Computed values

Nb5Ir4Pd [P4/mmm] was studied in r²SCAN, where its volume equals 16 Å³/atom.

Within PBEsol, Ag6SbNbS8 [P-4m2] is found to have a volume of 28 Å³/atom.

Within PBEsol, Ta2Nb2VC5 [R3m] (+0.75% biaxial strain parallel to (0001)) is found to have a volume of 11 Å³/atom.

Within PBEsol, BeCd6Se5Te2 [R3m] is found to have a volume of 28 Å³/atom.

AuCuSe [Cmcm] was studied in PBEsol, where its volume equals 19 Å³/atom.

Ag3SO4F [P-43m] (-1.2% biaxial strain parallel to (001)) was studied in r²SCAN, where its volume equals 14 Å³/atom.

Within LAK, Pt2Si3 [P63/mmc] (under 4 GPa) is found to have a volume of 16 Å³/atom.

Pt5Pd2Zn [I4/mmm] (-1.2% biaxial strain in the (100) plane) was studied in r²SCAN, where its volume equals 15 Å³/atom.

Within PET-OMat-S (machine-learned potential), CaLaYCu6 [P6/mmm] is found to have a volume of 20 Å³/atom.

Within PBEsol, NbMnFe [Imma] is found to have a volume of 12 Å³/atom.

TaNb4MoC3 [Cm] was studied in r²SCAN, where its volume equals 14 Å³/atom.

Within rev-vdW-DF2, NbW3S3Se5 [P3m1] (-1% biaxial strain parallel to (0001)) is found to have a volume of 20 Å³/atom.